DFT results

PBE+U predicts that Gd<sub>2</sub>In<sub>8</sub>Pt [No. 123] has a maximum spin magnetic moment on a single atom of 6.940 μ_B.